[transition-state theory on optB88-vdW//r²SCAN+rVV10 (no better than guessing on published processes)] bare TiN(100) against amorphous SiO2 terminated by 4.1 OH per nm², initial uptake of bis(cyclopentadienyl)ruthenium after the inhibitor 3-hexyne (100 Pa; a full layer wherever it stays), p_precursor = 10 Pa (remark: r2SCAN+rVV10 missed its lab check on sticking probabilities; first steps on ideal surfaces, not a film's selectivity; one patch of a glass that a learned potential made; the slab has a lower form; this approach missed its lab check on selectivity; uptake on TiN(100) is rough): log₁₀ of the uptake selectivity ratio, TiN(100) over SiO2, at 150 °C = -14.6, log₁₀ of the uptake selectivity ratio, TiN(100) over SiO2, at 250 °C = -12.6, log₁₀ of the uptake selectivity ratio, TiN(100) over SiO2, at 350 °C = -11.2